Calculated properties

Crystal & Space group & System & Theory & Remark & Result \\
\hline
trigonal TiCrSe2 & P-31m & - & r2SCAN meta-GGA & doubtful: it relaxed to a cell whose proportions differ from the given one's by over 8%; without LO-TO splitting & highest optical phonon frequency at Γ 246 1/cm \\
rhombohedral AlSnSbTe4 & R3m & - & rVV10 & - & E_form -0.22 eV per atom \\
trigonal Ga3Al3Te2SeS3 & P31m & - & r2SCAN+D3(BJ) & - & conduction-band effective mass 0.52 m0 \\
NH4At & Imm2 & -1% biaxial strain in the (001) plane & GGA-PBEsol & without LO-TO splitting & highest optical phonon frequency at Γ 3251 1/cm \\
trigonal BaCaCd2Ag2 & P-3m1 & same cell size and shape as BaCaAu2Ag2 & GGA-PBEsol & - & electronic density of states near the Fermi level (within about 0.2 eV) 0.597 states/eV per atom; unscreened plasma energy averaged over polarisation directions 4.394 eV; bare in-plane plasma frequency ωp,ab 4.963 eV; mean ρ0 × λ over crystal directions 15.35 10⁻¹⁶ Ω m²; ρ0λ within the basal plane 12.52 10⁻¹⁶ Ω m² \\
tetragonal YGeS & P4/nmm & - & MACE-MPA-0 (machine-learned potential) & without LO-TO splitting & highest optical phonon frequency at Γ 252 1/cm \\
trigonal HfTi2S6 & P-31m & -1% (0001) biaxial strain & r2SCAN+D3(BJ) & - & lowest zone-center optical phonon frequency (negative if imaginary) 73.38 1/cm \\
Ba6NaCd2In3 & Immm & +1% biaxial strain in the (010) plane & GGA-PBEsol & - & electronic density of states near the Fermi level (within about 0.4 eV) 0.804 states/eV per atom; strain-induced change in total energy 0.893 meV/atom; mean in-plane stress (negative in compression) 0.346 GPa \\
rhombohedral BaPdInAl & R3m & - & GGA-PBEsol & - & crystallographic density Dx 6.091 g/cc; average nearest-neighbor distance ⟨dNN⟩ 2.861 angstrom; unit-cell edge length a 4.441 angstrom; c 18.46 angstrom; mean In-site bond distance (CN = 6) 2.816 angstrom \\
Sr2CaO3 & P-3m1 & -0.5% biaxial strain in the (0001) plane & r2SCAN meta-GGA & - & calculated lowest direct band-gap energy E_dir 3.994 eV \\
tetragonal Cd2PtAg & P4/mmm & - & HSE06 hybrid DFT & doubtful: it includes the strain energy of another functional's geometry & E_form -0.26 eV per atom \\
alpha-TiPt & - & - & DFT-LDA & - & electronic density of states near the Fermi level (within about 0.2 eV) 1.006 states/eV per atom; average band velocity magnitude at EF 3.439 10⁵ m/s \\
triclinic Ba2Se2S & P-1 & - & GGA-PBEsol & - & crystallographic density Dx 4.882 g/cc; average nearest-neighbor distance ⟨dNN⟩ 2.774 angstrom; unit-cell edge length a 4.625 angstrom; length of lattice vector b 5.390 angstrom; c 6.614 angstrom; mean Se NN distance 2.581 angstrom \\
tetragonal TiPtNi2 & P4/mmm & - & GGA-PBEsol & - & mean atomic volume 12.5 Å³/atom \\
tetragonal MgHf2Ir3 & P4/mmm & - & GGA-PBEsol & - & incompressibility 175 GPa \\
rhombohedral CsK2InCl6 & R3 & -1% (0001) biaxial strain & r2SCAN meta-GGA & - & strain-induced change in total energy 0.510 meV/atom; mean in-plane stress (negative in compression) -0.236 GPa \\
rhombohedral Li2HfCl6 & R-3 & -2% uniaxial deformation along [11-20] & PET-OMat-S+D3(BJ) (machine-learned potential) & - & mean atomic volume 21.8 Å³/atom \\
tetragonal TiVPd2Si4 & P4/mmm & - & GGA-PBEsol & - & lowest zone-center optical phonon frequency (negative if imaginary) 93.03 1/cm \\
hexagonal Ti2CP & P63/mmc & - & LAK & - & mean atomic volume 12.9 Å³/atom \\
monoclinic ScSbSe3 & P21/m & +1% uniaxial deformation along [100] & rVV10 & without LO-TO splitting & highest optical phonon frequency at Γ 246 1/cm \\
tetragonal CrSi2 & P4/mmm & - & PBEsol+DMFT & not the ground state & largest screened d-shell local moment in the paramagnetic phase 1.076 Bohr magnetons; max. instantaneous d moment 2.146 Bohr magnetons; mass enhancement factor 2.117 \\
monoclinic Y3Tl3S3TeSe2 & Cm & - & GGA-PBEsol & - & low-frequency dielectric constant 23.5 \\
Mg2AlSn & I4/mmm & - & HSE06 hybrid DFT & - & lowest zone-center optical phonon frequency (negative if imaginary) 130.3 1/cm \\
cubic PdAuIn2 & Fm-3m & - & DFT-LDA & - & mean atomic volume 17.7 Å³/atom \\
orthorhombic Cd2Zn2STe3 & Amm2 & - & GGA-PBEsol & - & mean atomic volume 28.5 Å³/atom \\
monoclinic Sc2TiNbO7 & Cm & - & r2SCAN meta-GGA & - & lowest zone-center optical phonon frequency (negative if imaginary) 101.2 1/cm \\
La2AlIn3Te6 & Cm & - & PET-OMat-S (machine-learned potential) & - & E_form -0.76 eV per atom \\
triclinic In2AlGaSe4 & P1 & - & HSE06 hybrid DFT & - & calculated E_gap 1.51 eV \\
Ta4Nb4MnFe & Cmmm & +2.4% uniaxial strain along [010], other dimensions held & MACE-MPA-0 (machine-learned potential) & - & strain-induced change in total energy 9.550 meV/atom; uniaxial stress σ (positive in tension) 7.667 GPa \\
monoclinic Zr4Ga3Si5 & Cm & - & HSE06 hybrid DFT & - & mean atomic volume 17.2 Å³/atom \\
orthorhombic Cd2Mg2S3Se & Amm2 & - & r2SCAN meta-GGA & - & crystallographic density Dx 3.750 g/cc; average nearest-neighbor distance ⟨dNN⟩ 2.495 angstrom; unit-cell edge length a 4.130 angstrom; length of lattice vector b 8.286 angstrom; c 11.61 angstrom; mean Mg-site bond distance (CN = 4) 2.485 angstrom \\
tetragonal Ca2CuN2 & I4/mmm & - & PET-MAD-S 1.6 (machine-learned potential) & - & lowest zone-center optical phonon frequency (negative if imaginary) 170.6 1/cm \\